compound & symmetry & functional & mixing enthalpy with respect to I4/mmm Sr$_{2}$As and I4/mmm Ca$_{2}$As [meV per atom] \\
\hline
Sr3Ca5As4 & C2 & SCAN+rVV10 & 44.45 \\